Calculated properties

Q: What does r2SCAN give for RbLiY₂O₄ in R-3m, rhombohedral?
A: The mass per unit volume is 4.76 g/cm^3 and the cohesive energy of the solid is 5.74 eV atom⁻¹.

Task: estimate the HSE06 result for TlCu₄Ga₃Cl₁₆ in C222, orthorhombic.
Answer: computed VBM–CBM gap 1.7 eV